MnPd3O8 in P2/m, temperature: 1200 by PET-OMat corrected by r2SCAN, by classical dynamics → mean α_L (300–1200 K) from MD with a DFT-corrected interatomic potential 12.1 ppm/°C
MgVO3 in Cmcm, No. 63 by PET-OMat corrected by r2SCAN, by classical dynamics → mean α_L (300–1200 K) from MD with a DFT-corrected interatomic potential 5.6 ppm/°C